{"compound": "MgZnSSe", "space_group": "P3m1", "system": "(11-20) surface, 7.9 Å film", "method": "PBE0@PBE", "electron affinity [eV]": 2.84}
{"compound": "(100)-oriented orthorhombic Rb2S3 surface", "space_group": "Cmc2_1, no. 36", "system": "11.0 Å thick", "method": "PBE", "electron affinity [eV]": 3.06}
{"compound": "(010)-oriented monoclinic Ge2SSe surface", "space_group": "Cm, no. 8", "system": "7.7 Å thick", "method": "RPBE", "electron affinity [eV]": 3.90}
{"compound": "ZnTe", "system": "(10-10) film, about 11 Å thick, with Se for the outermost Te", "method": "HSE06@PBE", "electron affinity [eV]": 3.79}